r2SCAN+SOC gives ScV4Al8 [I4/mmm] a N(E) within ~0.4 eV of EF of 0.604 states/eV per atom.

GGA-PBEsol predicts that Pb at the Ru position in L12 NbRu3 (sublattice concentration 1/24) has a N(E) within ~0.4 eV of EF of 1.014 states/eV per atom.

OFR2 gives Ti5Se4 [I4/m] a N(E) within ~0.4 eV of EF of 0.782 states/eV per atom.

r²SCAN predicts that TaSe2 [P-6m2] has a N(E) within ~0.4 eV of EF of 0.635 states/eV per atom.

GGA-PBEsol gives a neutral vanadium vacancy (next to 4 Ta and 4 V) in TaV2Ru [F-43m] (32-site supercell) a N(E) within ~0.4 eV of EF of 0.784 states/eV per atom.

DFT-LDA gives CaZn11 [I41/amd] a N(E) within ~0.4 eV of EF of 0.190 states/eV per atom.

GGA-PBEsol gives Hf3Pd2CuZn3 [P-62m] a N(E) within ~0.4 eV of EF of 0.602 states/eV per atom.

r²SCAN gives ScHfN2 [P6_3/mmc] a N(E) within ~0.4 eV of EF of 0.268 states/eV per atom.

r2SCAN+SOC gives Al at the Ga position (site 2 of 2) in Sc9Ga3O2 [P-3m1] (sublattice concentration 1/6) a N(E) within ~0.4 eV of EF of 0.837 states/eV per atom.

r²SCAN gives Mg4SnSb [P4/mmm] (remark: doubtful) a N(E) within ~0.4 eV of EF of 0.374 states/eV per atom.

r2SCAN+D3(BJ) gives W at the vanadium position in 1T-VS2 (sublattice concentration 1/9) a N(E) within ~0.4 eV of EF of 0.502 states/eV per atom, a spin polarisation in the vicinity of the Fermi level of 40.01 %, a net spin magnetisation per cell of 4.446 μ_B and a largest local spin magnetic moment μ_spin of 0.779 μ_B.

r²SCAN gives neutral Li at an interstitial site in CoNiCr4S8 [I-4m2] (28-site supercell) (remark: doubtful) a N(E) within ~0.4 eV of EF of 0.338 states/eV per atom, a spin polarisation in the vicinity of the Fermi level of 47.26 %, a net spin magnetisation per cell of 24.98 μ_B and a largest local spin magnetic moment μ_spin of 2.968 μ_B.